Calculated properties

| Compound | Space group | System | Functional | Result |
|---|---|---|---|---|
| ZnMoO4 | C2221 | - | DFT (r2SCAN) | total magnetic moment per atom 0.0 Bohr magnetons per atom |
| La2NiO3F2 | Cccm | - | DFT (r2SCAN) | maximum local magnetic moment 1.60 μ_B; saturation magnetisation μ_0M_s 0.00 T; FM stabilisation energy against the most favourable competing order -127 meV per magnetic atom |
| stannite-type Ag2ZnGeS4 | - | - | DFT (r2SCAN) | clamped-ion permittivity ε∞ computed with the r2SCAN functional 6.58 |
| Tl2HgSiSe4 | I-42m | - | hybrid DFT (HSE06) | calculated Eg 1.3 eV |
| TlFeO(OH)3 | P1 | - | r²SCAN+U+rVV10 | maximum local magnetic moment 3.85 μ_B; saturation magnetisation μ_0M_s 0.00 T; FM stabilisation energy against the most favourable competing order -99 meV per magnetic atom |
| ThTe2Br2 | C2/m | - | rev-vdW-DF2 | formation enthalpy -1.2 eV atom⁻¹ |
| Ni6Mn3Se4S4 | R3m | spin-unpolarized | DFT (PBE) | theoretical density 6.09 g/cc; cohesive energy of the solid 4.07 eV atom⁻¹; N(EF) 0.68 per eV per atom |
| MgNi2H3 | I4/mmm | - | DFT (r2SCAN) | formation enthalpy -0.2 eV atom⁻¹ |
| BaLu2HfO6 | P21 | - | hybrid DFT (HSE06) | cell volume per atom 14 A^3/atom |
| Li13Cu2N5 | P6/mmm | - | DFT (r2SCAN) | cell volume per atom 11 A^3/atom |
| ScTiGe | I4/mmm | - | DFT (r2SCAN) | formation enthalpy -0.8 eV atom⁻¹ |
| ScVN2Cl2 | P21/m | - | DFT (PBE) | total magnetic moment per atom 0.0 Bohr magnetons per atom |